Computed values

At the HSE06 level, rhombohedral LuBi₃O₆ [R3̄, rhombohedral] shows a computed E_gap of 3.61 eV.